Computed values

reaction Rh(CH2CHCH2)2(CH2CCH2)* → Rh(CH2CHCH2)2* + CH2CCH2* on Si-terminated MnP-type RhSi(011) (axes b < a < c); RPBE//rev-vdW-DF2 (remark: this method puts whole depositions too far uphill); reaction energy (each species adsorbed separately): -0.71 eV
isolated neutral Ni–Sn diatomic system, lowest electronic state found, relative to the separated-atom limit; scalar-relativistic PBE0 (remark: not checked against measurements); interaction energy (1.3 Å apart): 38.34 eV; interaction energy (1.4 Å apart): 23.89 eV; interaction energy (1.5 Å apart): 14.55 eV; interaction energy (1.6 Å apart): 8.286 eV; interaction energy (1.8 Å apart): 1.728 eV; interaction energy (2 Å apart): -0.847 eV
short-circuited W(110)/Hf0.5Zr0.5O2(001)/W(110) capacitor with a polar Pca2_1 film, 8 cation planes thick, ordered alloy, bcc W strained to fit the film, abrupt single-domain model, polarization counted from cubic fluorite, polarized from bottom to top, with one O moved from the film's outermost layer into the electrode at the bottom interface, one per 79 Å², neutral cell, planes counted from the interface that the polarization points away from; r2SCAN+rVV10 (remark: not checked against measurements; the moved atom left the layer that it was put in); density of states at the Fermi level in cation plane 1: 0.11 per eV per cation; density of states at the Fermi level in cation plane 2: 0.0056 per eV per cation; density of states at the Fermi level in cation plane 3: 0.00031 per eV per cation; density of states at the Fermi level in cation plane 4: 2.8e-05 per eV per cation; density of states at the Fermi level in cation plane 5: 4.6e-05 per eV per cation; density of states at the Fermi level in cation plane 6: 0.00057 per eV per cation
isolated neutral F–S diatomic system, lowest electronic state found, relative to the separated-atom limit; scalar-relativistic MP2 (remark: not checked against measurements); interaction energy (0.1 Å apart): 10714.6 eV; interaction energy (0.125 Å apart): 7524.1 eV; interaction energy (0.15 Å apart): 5560.4 eV; interaction energy (0.2 Å apart): 3310.4 eV; interaction energy (0.25 Å apart): 2092.1 eV; interaction energy (0.3 Å apart): 1381.6 eV
gaseous SeEtF, name: ethylfluoroselenium; binary-encounter-Bethe (BEB) theory on Hartree-Fock orbitals with an ωB97M-V threshold (remark: not checked against measurements); total electron-impact ionization cross section at 70 eV: 9.94 Å²; total electron-impact ionization cross section at 100 eV: 9.76 Å²; total electron-impact ionization cross section at 200 eV: 7.85 Å²; total electron-impact ionization cross section at 500 eV: 4.66 Å²; total electron-impact ionization cross section at 1000 eV: 2.84 Å²
extra Cd atom in amorphous fluorosilicate glass (SiOF) with 7% F, charge 0 e, most stable site in each amorphous cell, cell-averaged; PBEsol on r2SCAN geometries (remark: not checked against measurements; the glass is a bond-switching model); solution energy (against bulk Cd): 1.22 eV; solution energy (against a free Cd atom): 0.02 eV
native copper oxide modeled as Cu2O(100) with 5.6 bridging OH nm⁻², reaction O-H* + TiCl4 → O-TiCl3* + HCl, 1.43 nm² surface unit cell; HSE06-D3(BJ)//r2SCAN+rVV10 (remark: r2SCAN+rVV10 missed its lab check on barriers; includes a rearrangement of the surface); activation barrier (from the adsorbed state): 0.52 eV
monoclinic HfO2 in P21/c, interstitial F next to interstitial H, net spin 1 μB at charge -1 and 0 μB at charge -2, in a metastable form at charge -2; DD-r2SCAN (remark: one charge is never the lowest (negative U); the pair isn't bound at some charges); transition level above valence band (-1/-2): 6.36 eV; transition level below conduction band (-1/-2): 0.22 eV
gas-phase ZrCl4(AsH3) fragmenting into ZrCl3(AsH3) and atomic chlorine; B2GP-PLYP-D3(BJ)//ωB97X-D3(BJ) (remark: not checked against measurements); bond dissociation energy at 0 K: 4.81 eV
the aqueous cleavage of the Si-N bond of Si(NHSiH3)2(NH2)-NH2 (a cluster model of silicon nitride) by H3PO4, 3 further explicit waters, etchant at 1 mol/L, associative path; ωB97M-V/C-PCM//B3LYP-D4 (remark: this method missed its lab check; ωB97M-V's Si-N barriers are far below those from measured etch rates); Gibbs energy barrier at 25 °C (largest rise from the reactants or any minimum reached first): 25.4 kJ/mol; log10 of the Eyring rate per bond in s⁻¹ (25 °C, 1 mol/L of etchant): 8.3
extra H atom at an interstitial site in a stack of monoclinic HfO2(010) between Mo(110) electrodes, distance to the outermost electrode plane 1.2 Å, interface 1, sheet density 9.4×10¹³ cm⁻²; LAK (remark: one site in one model; not checked against measurements); formation energy at the electrode's Fermi level (against H2 molecules): -0.56 eV
wurtzite GaN in P63mc, As on N's site next to interstitial H, net spin 1 μB at charge 0 and 0 μB at charge -1, in a metastable form at charge 0; DD-r2SCAN (remark: one charge is never the lowest (negative U)); transition level above valence band (0/-1): 1.91 eV; transition level below conduction band (0/-1): 1.78 eV
TiF4 on clean α-Al2O3(0001), undissociated, 0.73 molecules/nm²; HSE06-D3//r2SCAN+rVV10 (remark: not checked against measurements; partly dissociated, with a bond stretched by over 18%); adsorption energy (negative if bound): -4.37 eV
tungsten semicarbide in P-31m, trigonal; r2SCAN; bulk modulus: 352 GPa
a-InGaZnO (In:Ga:Zn = 2:2:1) with one O atom replaced by N, charge +1, as N bonded to an O, with O bonded to Ga at 2.02 Å, In at 2.26 Å, and N bonded to Ga at 1.86 Å, Ga at 1.89 Å; r2SCAN (remark: a learned potential made the glass); O-N bond length: 1.511 Å; highest harmonic wavenumber of the defect's atoms, with the host held: 829 cm-1; Bader charge of that O: -0.88 e; Bader charge of that N: -0.99 e
interstitial O in amorphous Ga-Zn oxide (Ga:Zn = 2:1), charge 0, as a peroxide ion, with O bonded to Ga at 2.04 Å, Ga at 2.21 Å, and O bonded to Zn at 1.94 Å, Ga at 2.03 Å; r2SCAN (remark: a learned potential made the glass); O-O bond length: 1.486 Å; highest harmonic wavenumber of the defect's atoms, with the host held: 883 cm-1; mean Bader charge of that O: -0.72 e